Within r2SCAN, a Rh-on-Nb substitution (Rh_{Nb}) (site 2 of 3) in 4Ha-niobium diselenide (1 in 12) is found to have a mean density of states in a window of roughly ±0.4 eV centred on EF of 0.656 states/eV per atom.
A sheet of PtSe2Br2 (space group C2/m) (1 layer) was studied in LDA, where its EA equals 5.35 eV.
Within HSE06, the (110) surface plane of ZrRhZnIn (space group No. 216) (9.1 Å film) is found to have a mean density of states in a window of roughly ±0.2 eV centred on EF of 0.498 states/eV per atom.
Within r2SCAN+SOC, a neutral Te-on-W antisite (Te_{W}) (site 3 of 4) in ordered WS₀.₂₅Te₁.₇₅ (space group No. 8) (24-atom cell, from the pure elements) (remark: doubtful: it includes the strain energy of another functional's geometry) is found to have an energy of formation of 3.31 eV.
An As-on-Te substitution (As_{Te}) (next to 2 Bi, 3 K and 1 Sc) in K₂ScBiTe₄ (space group No. 10) (1 in 16) was studied in HSE06 (remark: doubtful: it includes the strain energy of another functional's geometry), where its substitution energy equals 1.86 eV.
Within SOGGA, Zr substituting for Ca in CaNbRh (space group P4/nmm) (1 in 8) is found to have a substitution energy of 0.55 eV.
Within HISS, an atomically thin sheet of ordered InSe₀.₅S₀.₅ (space group No. 186) (1 layer) (remark: doubtful) is found to have an EA of 4.20 eV.
Sr2MoWO6 (space group C2/m) was studied in r2SCAN, where its enthalpy of formation equals -2.64 eV atom⁻¹.
The (110) surface of Pt5Zn (space group P4/mmm) (9.7 Å film) was studied in r2SCAN+SOC, where its surface energy per unit area equals 1.98 J/m².
A Zn-on-Cd substitution (Zn_{Cd}) (site 3 of 3) in CdI₂ (cadmium iodide) (space group No. 164) (1 in 12) was studied in r2SCAN+D3(BJ), where its a equals 4.240 Å, its lattice constant c equals 27.59 Å, its doped-site bond distance d_avg, averaged over the 6 nearest neighbours equals 2.876 Å and its relative change in volume per atom equals -0.957 %.
An Au-on-Ti substitution (Au_{Ti}) (15-fold site) in D88 pentatitanium trisilicide (1 in 20) was studied in BLYP (remark: doubtful: it includes the strain energy of another functional's geometry), where its substitution energy equals 1.22 eV.
Zn₂SnSi₂O₈ (space group No. 12) was studied in HSE06, where its calculated maximum bandgap in the neighbourhood of the Fermi energy equals 3.553 eV and its calculated occupied-unoccupied gap equals 3.553 eV.
Within r2SCAN, CaYIn6 (space group P4/mmm) is found to have a mean density of states in a window of roughly ±0.4 eV centred on EF of 0.437 states/eV per atom.
Within r2SCAN, the (001) surface plane of ScHf₄N₄ (space group No. 87) (6.7 Å film) is found to have a work function φ of 2.38 eV.
Within HSE12s, the (010) surface plane of BaCu₂Ga₅ (space group No. 71) (17.7 Å film) (remark: doubtful: it includes the strain energy of another functional's geometry) is found to have a surface energy per unit area of 0.92 J/m².
Within r2SCAN, the (100) surface plane of ScMn₂Al₅ (space group No. 139) (7.8 Å film) is found to have a surface energy per unit area of 1.62 J/m².
Within AM05, a neutral H vacancy (V_{H}) in SrPtH₄ (space group No. 71) (36-atom cell) (remark: doubtful) is found to have a total magnetic moment per cell of 1 Bohr magnetons.
Sn substituting for Bi in Sr2LuBiO6 (space group R-3) (1 in 4) was studied in r2SCAN, where its a equals 5.936 Å, its lattice constant c equals 14.28 Å, its doped-site bond distance d_avg, averaged over the 6 nearest neighbours equals 2.063 Å and its relative change in volume per atom equals -1.011 %.
In substituting for Ir in Fe7Ir (space group P4/mmm) (1 in 4) was studied in PBEsol+DMFT, where its largest long-lived d-shell local moment in the paramagnetic state equals 2.196 Bohr magnetons and its largest instantaneous d-shell magnetic moment equals 2.565 Bohr magnetons.
Within r2SCAN+rVV10, BSe (boron monoselenide) (space group No. 166) is found to have an atomic volume of 16.3 Å³ per atom.
A neutral P-on-Ga antisite (P_{Ga}) (site 7 of 8) in ordered GaP₀.₆₂₅Sb₀.₃₇₅ (space group No. 6) (32-atom cell, from the pure elements) was studied in SevenNet-l3i5 (machine-learned potential), where its energy of formation equals 0.98 eV.
An atomically thin sheet of NiSe₂ (nickel diselenide) (space group No. 164) (3 layers) was studied in r2SCAN+D3(BJ), where its work function φ equals 5.19 eV.
Within optPBE-vdW, the (112̄0) surface plane of Ge₃Si₆C (space group No. 160) (7.5 Å film) (remark: doubtful: the cells may differ in a second way, such as a distortion that only some of them made, so their differences needn't come from the stated change) is found to have a work function φ of 5.02 eV.
A Co-on-Cu substitution (Co_{Cu}) (site 1 of 2) in Y-124 (Y-124) (25% Co) was studied in MS1, where its mean density of states in a window of roughly ±0.4 eV centred on EF equals 0.199 states/eV per atom and its spin polarisation in the vicinity of the Fermi level equals -17.79 %.